Calculated properties

Formula & Space group & Functional & Mixing enthalpy with respect to P312 CaSnTeO6 and P312 CaSnSeO6 [meV per atom] \\
\hline
monoclinic Ca2Sn2TeSeO12 & C2 & PBEsol & 1.881 \\